Crystal  Symmetry  Case  Theory  Remark  Result
a-InGaZnO₄ (cooling rate 3 K/ps)  -  Ga atom (neighbours O at 1.84, 1.85, 1.89 and 2.03 Å; nearest metal Ga at 2.73 Å; 1.61 Å from the defect) at an O vacancy (charge +1; the missing O was bonded to 1 In, 1 Ga and 1 Zn; nearest metals Ga at 1.6 Å, Zn at 1.8 Å, In at 2.0 Å, Zn at 3.4 Å and In at 3.4 Å)  LAK on r2SCAN geometries  a learned potential made the glass; this form is never the stable one in HSE06  s-orbital spin population in the atom's PAW sphere 0.031 electrons; np↑ − np↓ within the atomic PAW sphere 0.029 electrons; d-projected spin population within the atomic PAW sphere 0.007 electrons
gas-phase dissociation Co(EtCp)⁻ → Co + EtCp⁻  -  -  ωB97M-V//ωB97X-D3(BJ)  not checked against measurements; unsure, as CCSD(T) disagrees  dissociation energy D_0 1.94 eV
gas-phase reaction InMe2(OH) → InMe(OH) + Me  -  -  a collision-limit estimate on PBE0-D3(BJ)  not checked against measurements  log10(k∞,max/s⁻¹) at 200 °C -9.4; log10(k∞,max/s⁻¹) at 300 °C -4.6; log10(k∞,max/s⁻¹) at 400 °C -1.2
alpha-Al2O3  R-3c  Mg on Al's site next to interstitial H, charge +1, spin 1/2, about C1 symmetry, nucleus: O with 3 Al at 1.88 to 1.99 Å, with the most spin  HSE06  this charge is never the stable one  Np↑ − Np↓ in the atom's PAW sphere 0.642 electrons
monoclinic ZrO2  P21/c  Si on Zr's site next to interstitial O, charge 0, at a 3-fold site of O, C1 symmetry, local vibrational mode: the highest of 2, mainly a stretch of O-O  r2SCAN  the structure may be metastable in r2SCAN  mode kinetic energy fraction on the defect O 0.53; fractional contribution to the kinetic energy of the mode from one oxygen atom located 1.45 Å from the defect oxygen 0.39; normalized kinetic energy distribution (KED) weight in the mode for a neighboring O atom 1.66 Å away from the defect's Si 0.05
amorphous TiO2 with 4.1 OH per nm²  -  reaction [C2H3O2]* + Hf(NMe2)4 → NMe2* + [C2H3O2]Hf(NMe2)3* (Hf(NMe2)4 = tetrakis(dimethylamido)hafnium) at a full inhibitor layer of acetic acid (bound by AcOH + OH* → C2H3O2* + H2O; 4.1 per nm²), 1.46 nm² cell  rev-vdW-DF2//r2SCAN+rVV10  not checked against measurements; a higher saddle may lie on the way; an unconfirmed saddle; one patch of a glass that a learned potential made  apparent barrier (transition state vs. separated reactants) -0.06 eV; Ea from the adsorbed state 0.72 eV
amorphous HfO2 with 6.7 OH per nm²  -  reaction C2H2N3* + H* → triazole at a full inhibitor layer of 1,2,4-triazole (bound by triazole + OH* → C2H2N3* + H2O; 4.2 per nm²), 1.19 nm² cell  transition-state theory on HSE06-D3(BJ)//r2SCAN+rVV10  r2SCAN+rVV10 missed its lab check on layers' densities and losses; one patch of a glass that a learned potential made; other bonds change too  Arrhenius activation energy Ea,f of the forward step, T = 250 °C 1.01 eV; common logarithm of the forward-reaction rate coefficient in s⁻¹ at 250 °C 3.9; common logarithm of the rate coefficient for the reverse process (per second) at 250 °C 5.6; kB T² d ln k_des/dT for the gaseous product at 250 °C 1.48 eV; decadic logarithm of the rate constant for release of the gaseous product from the surface in s⁻¹ at 250 °C 3.0
amorphous multicomponent oxide with In, Ga and Zn cations in a mole ratio of 4:1:1  -  O atom (bonded to 3 In and 1 Zn; 3.16 Å from the defect) at an O vacancy holding one H (charge +1; as H on metal; the missing O was bonded to 3 In and 1 Ga; nearest metals In at 2.2 Å, In at 2.2 Å, In at 2.3 Å, Ga at 2.4 Å and In at 3.1 Å)  HSE06 on r2SCAN geometries  such values missed their lab check; a learned potential made the glass  oxygen-17 quadrupolar coupling C_Q 2.98 MHz
GaP  F-43m  inclusion of four hexagonally stacked layers on (111), both faces together  HSE06 on r2SCAN geometries  -  electron potential-energy step across the fault, towards the cation face 0.002 eV
(0001)-oriented β-Si₃N₄ covered by OH and NH species at respective areal densities of 6.0 and 6.0 per nm²  -  etch step (*N)2(*NH)SiF + HF(g) + HF(g) → (*N)(*NH)SiF2 + *NH + HF(g) (HF breaking the Si-N back bond (to *N), with a second HF as the proton's relay), periodic slab with a lateral area of 1.50 nm²  HSE06-D3(BJ)//r2SCAN+rVV10  not checked against measurements; a better way to the gas may need less; the surface is metastable, as it has a lower form  desorption energy of the gas-phase product 0.22 eV
H interstitial in 2:3:1 (In:Ga:Zn) amorphous In-Ga-Zn oxide  -  174-atom model no. 4, EF = E_CBM, chemical potential from ½H₂  HSE06  a learned potential made the glass; the activation energy is too high, to judge by measurements  E_f + Em (lowest formation energy, long-range migration barrier), q = +1 0.28 eV
gaseous AsF  -  name: arsenic monofluoride  binary-encounter-Bethe (BEB) theory on Hartree-Fock orbitals with an ωB97M-V threshold  not checked against measurements  total EI cross section (10 eV) 0.136 Å²; total EI cross section (12 eV) 0.549 Å²; total EI cross section (15 eV) 1.10 Å²; total EI cross section (20 eV) 1.98 Å²; total EI cross section (30 eV) 3.32 Å²; total EI cross section (50 eV) 4.36 Å²